HfAl2 in P6/mmm was studied in r²SCAN, where its single-crystal elastic constant C13 equals 77.39 GPa, its single-crystal elastic constant C33 equals 198.0 GPa, its single-crystal elastic constant C44 equals 91.40 GPa, its Poisson's ratio (Voigt–Reuss–Hill average) equals 0.249, its longitudinal sound velocity v_l (polycrystalline) equals 5.421 km/s and its shear sound speed (polycrystalline) equals 3.133 km/s.
Within PET-MAD-S 1.6 (machine-learned potential), Cd5S3Se2 in R-3m (remark: without LO-TO splitting) is found to have a top zone-centre optical mode of 272 cm⁻¹.
Within HSE06, MgZrAuAg in F-43m is found to have an electronic density of states near the Fermi level (within about 0.2 eV) of 0.399 states/eV per atom, a ⟨v_F⟩ of 5.566 10⁵ m/s, a shear modulus (VRH average) of 40.58 GPa, an E_Hill of 108.5 GPa, a single-crystal elastic constant C11 of 140.8 GPa and a single-crystal elastic constant C12 of 95.53 GPa.
Within r²SCAN, Ca2CuZnO4 in P4/mmm is found to have an enthalpy of formation of -2.0 eV/atom.
Within HSE06, TaPdAl in I4mm is found to have a single-crystal elastic constant C13 of 137.6 GPa, a single-crystal elastic constant C33 of 279.4 GPa, a single-crystal elastic constant C44 of 119.4 GPa, a Poisson's ratio (Voigt–Reuss–Hill average) of 0.294, a longitudinal sound velocity v_l (polycrystalline) of 5.223 km/s and a shear sound speed (polycrystalline) of 2.823 km/s.
Within PBEsol, SrSc2ZrO6 in P-3m1 is found to have a bulk modulus of 150 GPa.
Within rVV10, cinnabar-type HgO ((11-20)-plane biaxial strain: +1.5%) is found to have a softest optical mode frequency at q = 0 (negative if unstable) of 35.25 cm⁻¹.
RhNiCuGa in F-43m was studied in PBEsol, where its enthalpy of formation equals -0.3 eV/atom.
Within PET-MAD-S 1.6 (machine-learned potential), VRhIn in P4/nmm is found to have a highest phonon frequency at q = 0 for the cell used in the calculation of 322.6 cm⁻¹.
YAuZn2Ga in I-4m2 was studied in r²SCAN, where its enthalpy of formation equals -0.5 eV/atom.
LiPd2Ni9 in P-3m1 was studied in PET-OMat-S (machine-learned potential), where its bulk modulus equals 170 GPa.
Within PBEsol, LaPtO4 in P-1 is found to have a mean atomic volume of 14 A^3/atom.
Na4Cu2PSb in Amm2 was studied in r2SCAN+SOC, where its electron band mass equals 0.26 m0.
Within r²SCAN, TaVGe2Si2 in Amm2 is found to have an electronic density of states near the Fermi level (within about 0.2 eV) of 0.340 states/eV per atom, a free-carrier plasma energy averaged over all directions of 5.218 eV and a direction-averaged ρλ of 12.73 10⁻¹⁶ Ω m².
Within r²SCAN, La3YSc4Sb4 in I4mm (sheared by +1.8% between the [001] and [100] axes) is found to have a softest optical mode frequency at q = 0 (negative if unstable) of 75.73 cm⁻¹.
L12 HfPt3 was studied in HSE06, where its electronic density of states near the Fermi level (within about 0.2 eV) equals 0.052 states/eV per atom.